DFT results

According to hybrid DFT (HSE06), Tc at the In position in bixbyite indium oxide (charge +3, spin 1/2, on the In site with 6 O at a mean 2.19 Å, about C2 symmetry, nucleus: In with 6 O at 2.10 to 2.34 Å, 3.4 Å from the atom with the most spin, mean of 2 alike) has an e²Qq/h of ¹¹⁵In of 146 MHz, an asymmetry parameter η of 0.75, an integrated spin magnetization in the atom's Voronoi volume of 0.008 electrons, a l = 0 projected spin population in the atom's PAW sphere of 0.004 electrons, a p-orbital spin population in the atom's PAW sphere of 0.004 electrons and an atomic d spin population ρ_d (PAW sphere) of 0.001 electrons.